Crystal; Symmetry; Theory; Result
Ti5Mn4Al; P4/mmm; r2SCAN; "mean atoms-in-molecules (AIM) charge on Ti 1.09 e; mean atoms-in-molecules (AIM) charge on Mn -1.18 e; mean atoms-in-molecules (AIM) charge on Al -0.75 e"
PbCrO3; Pm-3m; r2SCAN+U; "ε1 at 633 nm 3.6; imaginary dielectric function ε2(633 nm) 1.5"